According to r²SCAN, trigonal SrPt2O6 (P-31m, #162) has a net spin moment of 0.0 μB/atom. At the r²SCAN level, orthorhombic Mn6Co5Ga (Pmmm, #47) shows a net spin moment of 1.5 μB/atom.